formula & system & theory & remark & ⁷¹Ga NMR quadrupolar coupling parameter C_Q [MHz] \\
\hline
amorphous InGaZnO4 (cooled at 3 K/ps) & Ga atom (bonded to 5 O; 3.06 Å from the defect) at an O vacancy holding one H (charge -1; as H on metal; the missing O was bonded to 1 In, 1 Ga and 2 Zn; nearest metals Zn at 1.6 Å, Zn at 1.9 Å, Ga at 2.2 Å, In at 2.6 Å and Ga at 3.0 Å) & LAK on r2SCAN geometries & such values missed their lab check; a learned potential made the glass; metals trap two of the electrons, and in HSE06 such forms are almost never as stable as charge +1; the sign means little, as η is near 1 & -8.3 \\